DFT results

r2SCAN with HSE06 band edges run on β-trisilicon tetranitride (P63/m, hexagonal), point defect K_{i}, in the growth that favours it most, with chemical potentials relative to the elements of -0.12 eV for K (remark: a lower state may be missing; not checked against measurements) finished: formation energy with Fermi level at valence band top (charge +1) = -1.33 eV, formation energy with Fermi level in mid gap = 1.56 eV
r2SCAN+rVV10 run on hydroxylated monoclinic HfO2(-111) with 2.3 terminal and 2.3 bridging OH/nm², reaction O-H* + Hf(NEtMe)4 → O-Hf(NEtMe)3* + HNEtMe (first ligand exchange), 1.31 nm² cell (remark: this method missed its lab check on barriers; a lower path may exist; includes a rearrangement after desorption) finished: overall barrier (largest rise from any state to a later one, desorption included) = 0.18 eV
DFT-r2SCAN run on W (Im-3m), Ga on W's site (remark: the same calculation in PBEsol missed its lab check) finished: isotropic principal value of the elastic dipole (positive if it expands the crystal) = -2.5 eV
harmonic transition-state theory on r2SCAN+rVV10//rev-vdW-DF2 run on CH2NH2* → CH2* + NH2* on Si-terminated tetragonal WSi2(112) (remark: the same calculation in rev-vdW-DF2 missed its lab check on barriers) finished: log10 of the forward rate constant in s⁻¹ (200 °C) = 3.0, log10 of the forward rate constant in s⁻¹ (300 °C) = 4.7, log10 of the forward rate constant in s⁻¹ (400 °C) = 6.0
B3LYP-D4/C-PCM with no outer waters run on molecule of C6H15NO3 in an aqueous environment, singlet, protonated at alcohol O ×3; ligand, in any protonation state: triethanolamine finished: highest harmonic wavenumber = 3801 cm-1
DFT-r2SCAN run on nickel disilicide (Fm-3m, cubic) (remark: not checked against measurements) finished: bulk ballistic conductance per area at 300 K (along [001]) = 0.522 ×10¹⁵ S/m²
optB88-vdW//r2SCAN+rVV10 run on bare Mo(110), bis(acetylacetonato)dioxomolybdenum adsorbed on a full inhibitor layer of acetylacetone (enol) (bound by Hacac → C5H7O2* + ½ H2; 3.3 per nm²), 1.54 nm² cell (remark: not checked against measurements) finished: molecular adsorption energy (negative if bound) = -1.09 eV
r2SCAN-D4//ωB97X-D3(BJ) run on gas-phase dissociative electron attachment e⁻ + Zn(OH)(Me-amd) → Zn(OH) + Me-amd⁻, Me-amd: N,N'-dimethylacetamidinato (remark: not checked against measurements) finished: thermochemical threshold energy at 0 K = 1.86 eV
PBEsol ΔSCF on r2SCAN+rVV10 geometries run on α-cristobalite SiO2(101) surface with 4.9 single silanol groups per nm², Si atom (in C3H9OSi; bonded to O and 2 C, and to O of the surface) of the adsorbed product of the step O-SiMe3* + H2O2 → O-SiMe2(OMe)* + H2O (earlier: SiMe3(NMe2) binds at O-H and loses NMe2 as HNMe2), coverage 0.61 per nm² (remark: not checked against measurements; the product may have lower forms) finished: core-level Si 2p3/2 binding-energy shift (relative to Si bonded to N and 3 C in gaseous SiMe3(NMe2)) = 1.36 eV
r2SCAN-D4//ωB97X-D3(BJ) run on the gas-phase dissociation SiH(NMe2)2 → SiH(NMe2) + NMe2 (remark: not checked against measurements) finished: bond dissociation energy at 0 K = 2.24 eV
scalar-relativistic r2SCAN run on neutral Si atom interacting with a neutral Cs atom in vacuum, lowest electronic state found, relative to the separate atoms (remark: not checked against measurements) finished: interaction energy (1.2 Å apart) = 75.23 eV, interaction energy (1.3 Å apart) = 52.72 eV, interaction energy (1.4 Å apart) = 36.56 eV, interaction energy (1.5 Å apart) = 25.11 eV, interaction energy (1.6 Å apart) = 17.10 eV, interaction energy (1.8 Å apart) = 7.730 eV
DFT-HSE06 run on BN (F-43m), Na on B's site, charge -2 finished: distance from Na to N (the 4 nearest N) = 1.87 Å, stretching force constant between Na and N (the 4 nearest N) = 19.7 eV/Å²
ωB97M-V/SMD//B3LYP-D4 with no outer waters run on complexation equilibrium [Cd(H2O)7]²⁺ + C5H7O2⁻ ⇌ [Cd(C5H7O2)(H2O)5]⁺ + 2 H2O in water, ligand, in any protonation state: acetylacetonate (remark: this method missed its lab check; the method's mean absolute error on like measurements is 8.1 log units) finished: log10 of the binding constant at 25 °C = 9.2, standard Gibbs energy of reaction at 25 °C = -52.8 kJ/mol
DFT-HSE06 run on H interstitial near the amorphous HfO2/amorphous In3GaZn2O8 interface, 0.6 Å into the amorphous HfO2 from interface 1, bonded to 1 O at charge +1, bonded to 2 Hf + 1 Zn at charge -1 (remark: one site in one model; one charge is only metastable; this method missed its lab check) finished: transition level above valence band of amorphous HfO2 (+1/-1) = 3.56 eV, transition level below conduction band of amorphous HfO2 (+1/-1) = 1.99 eV
CCSD(T)//ωB97X-D3(BJ) run on dissociative attachment of a free electron to an isolated FeH molecule producing Fe and H⁻ (remark: not checked against measurements; spin-contaminated) finished: thermochemical threshold energy at 0 K = 1.05 eV
DFT-r2SCAN run on diffusion of the Sc self-interstitial along the coincidence interface of Al3Sc(111) with Ti-terminated TiN(111), matched at 1:4 surface cells, rotated by 0°, TiN strained by -3.4% and -3.4% (remark: this method missed its lab check; an idealized interface; a path might leave an antisite behind; may depend on the cell's width) finished: migration barrier (along [10-1]) = 0.92 eV, migration barrier (along [-12-1]) = 0.92 eV
DD-PBE0 on HSE06 geometries run on baddeleyite (zirconium(IV) oxide), point defect C_{i}, charge +1, spin 1/2, about C1 symmetry, nucleus: Zr with 7 O at 2.04 to 2.26 Å, 3.02 Å from the atom with the most spin (remark: this charge is never the stable one; the isotropic part is numerically unsure by about 3 MHz; the isotropic part lacks core polarization) finished: isotropic ⁹¹Zr hyperfine coupling a = -19.8 MHz
rev-vdW-DF2 run on MoBr2 adsorbed on the silicon-terminated (112) face of tetragonal MoSi2 already covered with 12.1 oxygen atoms per square nanometer, 1.24 nm² cell (remark: the surface itself rearranges; a bond is so stretched that an adsorbate may be little more than its pieces; the layer has a lower arrangement that the search missed; may include a further rebuilding of the surface) finished: net Bader charge on the adsorbate = -0.05 e, work function change on adsorption = 0.01 eV, highest harmonic wavenumber of the adsorbate = 267 cm-1
r2SCAN+rVV10 run on SiMe3Cl adsorbed on GaN(0001), with NH2 on three in four of the top Ga atoms and NH3 on the rest, coverage 0.95 per nm², intact (remark: the slab has an unscreened polarization field) finished: shortest nonbonded distance from adsorbate Cl to surface H = 2.83 Å, largest change in Si-Cl bond length on adsorption = 0.016 Å
scalar-relativistic r2SCAN run on neutral Zr atom interacting with a neutral Tc atom in vacuum, lowest electronic state found, relative to the separate atoms (remark: not checked against measurements) finished: interaction energy (0.3 Å apart) = 10332.4 eV, interaction energy (0.35 Å apart) = 7001.7 eV, interaction energy (0.4 Å apart) = 4984.0 eV, interaction energy (0.45 Å apart) = 3499.8 eV, interaction energy (0.5 Å apart) = 2511.0 eV, interaction energy (0.6 Å apart) = 1404.2 eV
DFT-r2SCAN run on a-GaZnO (Ga:Zn = 2:1), 48 Ga atoms, defect-free, quenched sample 2 (remark: not checked against measurements; a learned potential made the glass) finished: mean initial-state Ga 1s binding-energy shift (of the 37 bonded to 4 O, relative to the mean of all) = 0.04 eV, mean initial-state Ga 1s binding-energy shift (of the 10 bonded to 5 O, relative to the mean of all) = -0.10 eV
HSE06 on r2SCAN geometries run on amorphous InGaZnO4 of low density (5.53 g/cm³), O atom (neighbours Ga at 1.81 Å (which has 4 O), Zn at 1.95 Å (4 O), In at 2.12 Å (4 O); 4.93 Å from the defect) at an O vacancy holding one H (charge 0; as H on metal; the missing O was bonded to 1 In, 1 Ga and 1 Zn; nearest metals Zn at 1.8 Å, In at 2.4 Å, Ga at 2.8 Å, In at 3.2 Å and Zn at 3.4 Å) (remark: a learned potential made the glass; it may ionize in a larger cell; this form is never the stable one in HSE06) finished: net s spin on the atom (in its PAW sphere) = 0.011 electrons, net p spin on the atom (in its PAW sphere) = 0.075 electrons
rev-vdW-DF2//r2SCAN+rVV10 run on bare buckled-dimer Si(100), p(2×2) cell, following fluorine adsorption to 6.8 × 10¹⁴ cm⁻², 1.18 nm² cell (remark: r2SCAN+rVV10 missed its lab check on level shifts) finished: shift of the vacuum level from the unmodified surface (against the potential deep in the slab) = 1.24 eV
ωB97M-V//ωB97X-D3(BJ) run on gas-phase dissociation NiF(dmap)⁺ → Ni(dmap)⁺ + F, dmap: 1-dimethylamino-2-propoxo (remark: not checked against measurements) finished: dissociation energy at 0 K = 3.25 eV
r2SCAN+rVV10 run on SiN:H (amorphous, H content 20 at.%, model Si44N62H26), one NO molecule, at one cell's bottleneck, in a ring of 8 Si and 8 N atoms, centred 1.18 Å from the nearest atom of the undisturbed glass, closest contact N to N 1.94 Å (remark: not checked against measurements; the glass is a bond-switching model; the search can miss sites where the gas takes an electron or reacts; for the intact gas, which may also react with the glass; the gas is partly an ion, which semilocal DFT favours) finished: barrier to permeation (highest point of the easiest path through the glass, relative to the free gas) = 1.29 eV, barrier to diffusion (highest point of the easiest path through the glass, relative to the lowest site) = 1.46 eV, zero-point correction to the barrier to permeation = 0.06 eV
HSE06 on r2SCAN geometries run on a-InGaZnO (In:Ga:Zn = 3:1:2), O atom (bonded to 1 In and 2 Zn at 1.88 to 2.14 Å), defect-free, quenched sample 2 (remark: such values missed their lab check; a learned potential made the glass; the sign means little, as η is near 1) finished: quadrupole coupling C_Q of ¹⁷O = 1.76 MHz
DFT-PBEsol run on ZrCuGe (Pnma), r2SCAN structure, axes b < a < c finished: mean Fermi velocity = 3.61 ×10⁵ m/s
rev-vdW-DF2 run on CF2CO on Ir(211) finished: zero-point energy change on adsorption = 0.04 eV, net Bader charge on the adsorbate = -0.84 e, work function change on adsorption (one adsorbate per 1.09 nm²) = 0.26 eV, highest harmonic wavenumber of the adsorbate = 1131 cm-1
r2SCAN molecular dynamics run on single MoS2 sheet, one impact of a neutral 15 eV Ar atom, incident along the normal, aimed at a point 0.1 Å from the middle of the widest gap between the top atoms, on a line that passes 1.73 Å from S at the top and 1.87 Å from S at the top, slab at 0 K (remark: one trajectory, not a mean) finished: greatest depth of the Ar (below the host's highest atom, negative above it) = -0.39 Å, closest approach of the projectile to any Mo atom = 2.71 Å, closest approach of the projectile to any S atom = 2.12 Å, greatest recoil energy of any of the slab's S atoms = 1.02 eV, greatest recoil energy of any of the slab's Mo atoms = 1.33 eV
ωB97M-V/SMD//B3LYP-D4 with 12 explicit outer waters run on formation of [Fe(NH2OH)(H2O)5]²⁺ from [Fe(H2O)6]²⁺ and NH2OH in aqueous solution with release of H2O, ligand, in any protonation state: hydroxylamine (remark: this method missed its lab check; the method's mean absolute error on like measurements is 1.8 log units) finished: log10 of the binding constant at 25 °C = 4.9, standard Gibbs energy of reaction at 25 °C = -27.9 kJ/mol
RPBE//rev-vdW-DF2 run on star-C4 adsorbed on Ru(10-15), star-C4: three bare carbon atoms around a fourth (remark: the same calculation in rev-vdW-DF2 missed its lab check) finished: formation energy (against CH4(g) and H2(g)) = 7.44 eV
r2SCAN with a full core hole run on amorphous In-Ga-Zn oxide (In:Ga:Zn = 2:1:2), O atom (neighbours Ga at 1.84 Å (which has 4 O), Zn at 2.09 Å (4 O), In at 2.23 Å (6 O), In at 2.30 Å (6 O)), defect-free, quenched sample 4, 1 eV broadening, energy scale calibrated to ZnO's measured peak (remark: not checked against measurements; a learned potential made the glass) finished: peak cross-section of the O K-edge absorption (1st of 4 peaks) = 1.06 Mb, peak cross-section of the O K-edge absorption (2nd of 4 peaks) = 0.80 Mb, peak cross-section of the O K-edge absorption (3rd of 4 peaks) = 0.60 Mb, peak cross-section of the O K-edge absorption (4th of 4 peaks) = 0.44 Mb